## InGaZnO4 (amorphous), Ga atom (bonded to 4 O at 1.82 to 1.91 Å), defect-free, quenched sample 2
r2SCAN results
remark: such values missed their lab check; a learned potential made the glass; the sign means little, as η is near 1
quadrupole coupling C_Q of ⁷¹Ga: 8.6 MHz
field-gradient asymmetry η: 0.92

## amorphous 4:2:3 indium-gallium-zinc oxide, Ga atom (bonded to 4 O; 3.12 Å from the defect) at an O vacancy (charge 0; the missing O was bonded to 1 In, 1 Ga and 1 Zn; nearest metals In at 1.4 Å, Zn at 1.9 Å, Zn at 2.7 Å, Ga at 3.1 Å and In at 3.4 Å)
LAK on r²SCAN geometries results
remark: such values missed their lab check; a learned potential made the glass; the sign means little, as η is near 1
quadrupole coupling C_Q of ⁷¹Ga: -19.1 MHz

## Ga2O3 (amorphous), Ga atom (bonded to 4 O at 1.84 to 1.87 Å), defect-free, quenched sample 3
LAK on r²SCAN geometries results
remark: such values missed their lab check; a learned potential made the glass; the sign means little, as η is near 1
quadrupole coupling C_Q of ⁷¹Ga: 9.6 MHz

## amorphous Ga-Zn oxide (Ga:Zn = 1:5), Ga atom (bonded to 4 O at 1.81 to 1.90 Å), defect-free, quenched sample 2
r²SCAN with semicore states results
remark: such values missed their lab check; a learned potential made the glass
quadrupole coupling C_Q of ⁷¹Ga: -19.0 MHz